Q: What does HSE06 (partly with r2SCAN force constants) + T-matrix and Boltzmann transport give for Pb on Ga's site in ZnInGaO4 (R3m) (ordered model, charge +1, no free-carrier scattering, 1e20 defects/cm³) (remark: the same calculation in r2SCAN missed its lab check on dopants that give free carriers; the defect's scattering is probably a little low; the real, disordered material conducts heat much less well)?
A: The mean defect-induced phonon scattering rate at 0.5 THz is 0.029 ns⁻¹, the mean defect-induced phonon scattering rate at 1 THz is 0.60 ns⁻¹, the mean defect-induced phonon scattering rate at 1.5 THz is 5.3 ns⁻¹, the mean defect-induced phonon scattering rate at 2 THz is 29 ns⁻¹, the mean defect-induced phonon scattering rate at 3 THz is 55 ns⁻¹ and the mean defect-induced phonon scattering rate at 4 THz is 40 ns⁻¹.

Q: What does PBEsol (partly with r2SCAN force constants) + T-matrix and Boltzmann transport give for Ta on Al's site in zinc-blende AlAs (F-43m) (charge +2, no free-carrier scattering, 1e20 defects/cm³) (remark: the same calculation in r2SCAN missed its lab check on dopants that give free carriers; the defect's scattering is probably a little low; from a small supercell, whose images affect the defect strongly)?
A: The mean defect-induced phonon scattering rate at 0.5 THz is 0.15 ns⁻¹, the mean defect-induced phonon scattering rate at 1 THz is 3.8 ns⁻¹, the mean defect-induced phonon scattering rate at 1.5 THz is 75 ns⁻¹, the mean defect-induced phonon scattering rate at 2 THz is 150 ns⁻¹, the mean defect-induced phonon scattering rate at 3 THz is 82 ns⁻¹ and the mean defect-induced phonon scattering rate at 4 THz is 73 ns⁻¹.

Q: What does r2SCAN + T-matrix and Boltzmann transport give for Li on Ga's site in wurtzite GaN (P63mc) (neutral, 2 unpaired electrons, 1e20 defects/cm³) (remark: this method missed its lab check; leaves out scattering by the defect's spin or reorientation; the change in the bonds probably reaches beyond the atoms calculated; sensitive to a small gap between the defect's levels)?
A: The mean defect-induced phonon scattering rate at 1 THz is 0.35 ns⁻¹, the mean defect-induced phonon scattering rate at 1.5 THz is 1.7 ns⁻¹, the mean defect-induced phonon scattering rate at 2 THz is 4.9 ns⁻¹, the mean defect-induced phonon scattering rate at 3 THz is 25 ns⁻¹, the mean defect-induced phonon scattering rate at 4 THz is 81 ns⁻¹ and the mean defect-induced phonon scattering rate at 6 THz is 80 ns⁻¹.

Task: estimate the HSE06 (partly with r2SCAN force constants) + T-matrix and Boltzmann transport result for a Si-on-Te substitution in cubic ZnTe (-2 charge state, 1 × 10²⁰ defects per cm³, excluding phonon scattering by free carriers) (remark: the same calculation in r2SCAN missed its lab check on dopants that give free carriers; the defect's scattering is probably a little low; the change in the bonds probably reaches beyond the atoms calculated).
Answer: mean defect-induced phonon scattering rate at 0.5 THz 0.074 ns⁻¹, mean defect-induced phonon scattering rate at 1 THz 1.4 ns⁻¹, mean defect-induced phonon scattering rate at 1.5 THz 43 ns⁻¹ and mean defect-induced phonon scattering rate at 2 THz 49 ns⁻¹

Task: estimate the PBEsol (partly with r2SCAN force constants) + T-matrix and Boltzmann transport result for a Co-on-Ge substitution in zinc-blende Ge0.5Si0.5 (ordered structure, neutral charge state with 1 unpaired electron, defect concentration 1×10²⁰ cm⁻³) (remark: the same calculation in r2SCAN missed its lab check; leaves out scattering by the defect's spin or reorientation; rough, as its electronic state depends on the k-points; the real, disordered material conducts heat much less well).
Answer: mean defect-induced phonon scattering rate at 0.5 THz 0.27 ns⁻¹, mean defect-induced phonon scattering rate at 1 THz 7.8 ns⁻¹, mean defect-induced phonon scattering rate at 1.5 THz 190 ns⁻¹, mean defect-induced phonon scattering rate at 2 THz 96 ns⁻¹, mean defect-induced phonon scattering rate at 3 THz 81 ns⁻¹ and mean defect-induced phonon scattering rate at 4 THz 73 ns⁻¹

Task: estimate the PBEsol (partly with r2SCAN force constants) + T-matrix and Boltzmann transport result for Ni on In's site in zinc-blende InAs (F-43m) (neutral, 3 unpaired electrons, 1e20 defects/cm³) (remark: the same calculation in r2SCAN missed its lab check; leaves out scattering by the defect's spin or reorientation; the change in the bonds probably reaches beyond the atoms calculated; from a small supercell, whose images affect the defect strongly; the host's gap nearly or wholly closes in this functional; sensitive to a small gap between the defect's levels).
Answer: mean defect-induced phonon scattering rate at 0.5 THz 0.26 ns⁻¹, mean defect-induced phonon scattering rate at 1 THz 6.6 ns⁻¹, mean defect-induced phonon scattering rate at 1.5 THz 52 ns⁻¹ and mean defect-induced phonon scattering rate at 2 THz 66 ns⁻¹

Task: estimate the PBEsol (partly with r2SCAN force constants) + T-matrix and Boltzmann transport result for a Hf-on-Al substitution in alpha-Al2O3 (R-3c, #167) (-1 charge state, 1 × 10²⁰ defects per cm³, excluding phonon scattering by free carriers) (remark: the same calculation in r2SCAN missed its lab check on dopants that give free carriers; the defect's scattering is probably a little low).
Answer: mean defect-induced phonon scattering rate at 2 THz 9.3 ns⁻¹, mean defect-induced phonon scattering rate at 3 THz 320 ns⁻¹, mean defect-induced phonon scattering rate at 4 THz 340 ns⁻¹, mean defect-induced phonon scattering rate at 6 THz 190 ns⁻¹, mean defect-induced phonon scattering rate at 8 THz 210 ns⁻¹ and mean defect-induced phonon scattering rate at 12 THz 200 ns⁻¹

Q: What does PBEsol (partly with r2SCAN force constants) + T-matrix and Boltzmann transport give for a Ni-on-Ga substitution in β-Ga2O3 (q = +1 defects on Ga(oct) sites at 1E20/cm³, excl. free-carrier scattering) (remark: the same calculation in r2SCAN missed its lab check on dopants that give free carriers; the defect's scattering is probably a little low; the change in the bonds probably reaches beyond the atoms calculated; the longest shear waves are probably too slow)?
A: The mean defect-induced phonon scattering rate at 1 THz is 0.18 ns⁻¹.